{"compound": "single Mo adatom on 1 ML pseudomorphic Re/Ru(0001)", "method": "transition-state theory on r2SCAN+rVV10", "remark": "not checked against measurements; the added element's arrangement is assumed", "single-path hopping rate in the most favorable direction at 25 °C [s⁻¹]": 22000, "single-path hopping rate in the most favorable direction at 100 °C [s⁻¹]": 930000, "single-path hopping rate in the most favorable direction at 250 °C [s⁻¹]": 6.8e+07, "single-path hopping rate in the most favorable direction at 400 °C [s⁻¹]": 7.4e+08}
{"compound": "lone Cu adatom on the W-alloyed Co(0001) surface, with W in 25% of top-layer sites", "method": "transition-state theory on r2SCAN+rVV10 with RPBE's prefactor", "remark": "not checked against measurements; the added element's arrangement is assumed", "single-path hopping rate in the most favorable direction at 25 °C [s⁻¹]": 3.5e+07, "single-path hopping rate in the most favorable direction at 100 °C [s⁻¹]": 3e+08, "single-path hopping rate in the most favorable direction at 250 °C [s⁻¹]": 3.5e+09, "single-path hopping rate in the most favorable direction at 400 °C [s⁻¹]": 1.4e+10}